[DFT (r2SCAN)] Cd6 S1 Se4 Te1 [P3m1, trigonal]: theoretical band gap = 0.39 eV
[DFT (r2SCAN)] Ca1 O2 Zn1 [I41/amd, tetragonal]: theoretical band gap = 3.00 eV
[GW (G₀W₀@PBE)] In2GeSiO7 [Cm]: theoretical band gap = 4.00 eV
[DFT (PBEsol)] Cu1 La2 Ru1 Sb4 [P-4m2, tetragonal], (100)-plane biaxial strain: +1%: theoretical band gap = 0.00 eV